{"compound": "Al-terminated D0₂₃-ZrAl₃(110) with adsorbed Al(N(CH₃)₂)(C₂H₅)₂", "method": "detailed balance with unit sticking on rev-vdW-DF2", "remark": "this method missed its lab check on binding energies; some starts fell apart, so it may be short-lived", "log10 k_des (s⁻¹) at 200 °C": -2.3, "log10 k_des (s⁻¹) at 300 °C": 1.5, "log10 k_des (s⁻¹) at 400 °C": 4.2}
{"compound": "CF₂O/Pt(111)", "method": "detailed balance with unit sticking on optB88-vdW//rev-vdW-DF2", "remark": "the same calculation in rev-vdW-DF2 missed its lab check on binding energies", "log10 k_des (s⁻¹) at 200 °C": 12.5, "log10 k_des (s⁻¹) at 300 °C": 12.8, "log10 k_des (s⁻¹) at 400 °C": 13.0}
{"compound": "surface-bound AlClI₂ on aluminum-terminated Ni₂Al₃(101̄1)", "method": "detailed balance with unit sticking on r2SCAN+rVV10//rev-vdW-DF2", "remark": "the same calculation in rev-vdW-DF2 missed its lab check on binding energies", "log10 k_des (s⁻¹) at 200 °C": -13.4, "log10 k_des (s⁻¹) at 300 °C": -8.1, "log10 k_des (s⁻¹) at 400 °C": -4.4}